Calculated properties

Formula  Symmetry  Case  Functional  Remark  Result
otherwise adsorbate-free Si(001)-2×1 at +1.5% in-plane strain  -  reaction Cl* + H* → HCl(g) (recombinative desorption) at neighbouring atoms of two dimers in one row (Si-Cl and Si-H), 2.44 nm² surface cell  r²SCAN+rVV10  -  zero-point energy correction to the reaction energy to the separated products -0.08 eV
Nb-on-W substitutional defect in suspended monolayer 2H-WS₂ subjected to 2% equibiaxial tension  -  -  r²SCAN+rVV10  a lower bound, as the guest's own compounds aren't counted; not checked against measurements  defect formation energy in the neutral charge state, W-rich limit, bulk bcc Nb as the Nb reservoir -0.99 eV; defect formation energy in the neutral charge state, S-rich limit, bulk bcc Nb as the Nb reservoir -3.50 eV
gas-phase dissociative ionization e⁻ + YCl2(NHMe) → YCl2 + NHMe⁺ (rearranged) + 2 e⁻  -  -  B2GP-PLYP-D3(BJ)//ωB97X-D3(BJ)  not checked against measurements  minimum energy thermochemically required for the reaction at 0 K 9.93 eV
amorphous AlF3  -  reaction Al* + 3 F* + 2 HNMe2(g) → Al vacancy + AlF(NMe2)2(g) + 2 HF(g) at a top Al atom (originally bonded to 5 F), 1.39 nm² cell  rev-vdW-DF2//r²SCAN+rVV10  r2SCAN+rVV10 missed its lab check on which materials etch; one site of one small amorphous model  overall energy of reaction per atom etched 5.60 eV
β-MgAgSb  -  r²SCAN geometry  HSE06  -  average carrier speed at the Fermi level 6.93 ×10⁵ m/s
RhBr₃  C2/m  -  rev-vdW-DF2  not checked against measurements; has imaginary modes  harmonic formation enthalpy at 298 K relative to solid Rh and gaseous Br₂ at 1 bar -0.649 eV per atom
*SiBr₂Cl₂ → *SiBr₂Cl + *Cl on t-MoSi₂(112) (tetragonal phase, Si-terminated)  -  -  rev-vdW-DF2  not checked against measurements  reaction energy E_rxn, non-interacting separate adsorbates -1.50 eV
melt-quenched amorphous InGaZnO₄ (quench rate 270 K/ps)  -  O atom (neighbours Ga at 1.90 Å (which has 4 O), Ga at 1.91 Å (4 O), Zn at 2.11 Å (5 O), In at 2.27 Å (5 O)), defect-free, melt-quenched sample 7  r²SCAN  not checked against measurements; a learned potential made the glass  initial-state O 1s binding energy relative to the average for oxygen in the defect-free film 0.36 eV